First-principles data

Crystal & Symmetry & Case & Theory & Result \\
\hline
ordered Sn$_{0.25}$Ge$_{1.75}$Te & Cm & - & SCAN+rVV10 & average DOS within approximately ±0.4 eV of the Fermi level 0.155 states/eV per atom \\
C1 Fe1 Ga1 Mn2 & P2/m & germanium replacing carbon, on 1 of 6 sublattice sites & HSEsol & average DOS within approximately ±0.4 eV of the Fermi level 0.317 states/eV per atom; spin polarization near the Fermi level -19.30 %; net magnetic moment of the simulation cell (spin only) 56.23 μB; maximum atom-resolved spin moment 3.791 μB \\
N6 Nb1 Ti4 Zr1 & P2/m & neutral antisite niobium on the titanium sublattice (site 1 of 2), 24-atom simulation cell & DFT (r2SCAN) & average DOS within approximately ±0.4 eV of the Fermi level 0.427 states/eV per atom \\
Al3 Ir1 Mg2 & R$\bar{3}$m & neutral hydrogen interstitial defect, 24-atom simulation cell & r2SCAN+SOC & average DOS within approximately ±0.4 eV of the Fermi level 0.321 states/eV per atom \\
As3 Se2 & R$\bar{3}$m & - & r2SCAN+rVV10 & average DOS within approximately ±0.4 eV of the Fermi level 0.403 states/eV per atom \\
GeSb3 & R-3m & - & r2SCAN+SOC & average DOS within approximately ±0.4 eV of the Fermi level 0.332 states/eV per atom \\
Br1 Nb24 Te7 & Pmmm & dopant pair: middle & DFT (r2SCAN) & average DOS within approximately ±0.4 eV of the Fermi level 0.527 states/eV per atom \\
Sc3 Y5 & P4mm & neutral antisite scandium on the yttrium sublattice (site 2 of 4), 32-atom simulation cell & DFT (PBEsol) & average DOS within approximately ±0.4 eV of the Fermi level 1.684 states/eV per atom \\
In2Ga6N7Sb & Pm & O substituting for N (site 5 of 7), 1 in 14 & hybrid DFT (HSE06) & average DOS within approximately ±0.4 eV of the Fermi level 0.072 states/eV per atom \\
V3Mo8 & C2/m & - & hybrid DFT (HSE06) & average DOS within approximately ±0.4 eV of the Fermi level 0.432 states/eV per atom \\
Pt1 Se4 Ta2 Te2 & C2/m & - & optB88-vdW & average DOS within approximately ±0.4 eV of the Fermi level 0.182 states/eV per atom \\
Al1 As6 In5 & P$\bar{1}$ & - & HISS & average DOS within approximately ±0.4 eV of the Fermi level 0.417 states/eV per atom \\
hexagonal Pd$_2$Ge & P$\bar{6}$2m & silver replacing palladium (11-fold site), 5.56% Ag-doped & r2SCAN+rVV10 & average DOS within approximately ±0.4 eV of the Fermi level 0.193 states/eV per atom \\
Ag1 In3 Rh2 Y3 & P31m & neutral antisite rhodium on the yttrium sublattice, 27-atom simulation cell & DFT (PBEsol) & average DOS within approximately ±0.4 eV of the Fermi level 0.579 states/eV per atom \\
Cu1 Sn1 Zr1 & P31m & neutral tin vacancy (6-fold site), 27-atom simulation cell & r2SCAN+SOC & average DOS within approximately ±0.4 eV of the Fermi level 0.491 states/eV per atom \\
C4 Nb4 Ti1 & I4/m & neutral antisite titanium on the niobium sublattice, 36-atom simulation cell & BEEF-vdW & average DOS within approximately ±0.4 eV of the Fermi level 0.420 states/eV per atom \\
Al1 C1 Mo1 Ti1 & P6$_3$mc & neutral antisite carbon on the aluminum sublattice, 32-atom simulation cell & HSE03 & average DOS within approximately ±0.4 eV of the Fermi level 0.374 states/eV per atom \\
Bi2 Ir1 Li1 O6 & R3 & neutral oxygen vacancy (next to 1 Ir), 30-atom simulation cell & DFT (LDA) & average DOS within approximately ±0.4 eV of the Fermi level 0.467 states/eV per atom \\
Al1 Cu2 Ni3 & P$\bar{3}$ & neutral antisite nickel on the aluminum sublattice, 36-atom simulation cell & hybrid DFT (HSE06) & average DOS within approximately ±0.4 eV of the Fermi level 0.273 states/eV per atom; spin polarization near the Fermi level -30.69 %; net magnetic moment of the simulation cell (spin only) 8.238 μB; maximum atom-resolved spin moment 1.094 μB \\
As3 P2 Sb1 Sc6 & C2/m & - & r2SCAN+SOC & average DOS within approximately ±0.4 eV of the Fermi level 0.128 states/eV per atom \\
Ta2Ge & Pnma & - & DFT (PBEsol) & average DOS within approximately ±0.4 eV of the Fermi level 0.391 states/eV per atom \\
Cu2 Ge1 La1 Si1 & I4mm & aluminum replacing silicon, on 1 of 5 sublattice sites & optPBE-vdW & average DOS within approximately ±0.4 eV of the Fermi level 0.323 states/eV per atom \\
Ir2 Mg1 Rh1 Y3 Zn2 & Amm2 & neutral magnesium vacancy, 36-atom simulation cell & hybrid DFT (HSE06) & average DOS within approximately ±0.4 eV of the Fermi level 0.362 states/eV per atom \\
Co2 Fe1 Ni5 & Cmmm & - & DFT (LDA) & average DOS within approximately ±0.4 eV of the Fermi level 1.269 states/eV per atom; spin polarization near the Fermi level -60.27 %; maximum atom-resolved spin moment 2.648 μB \\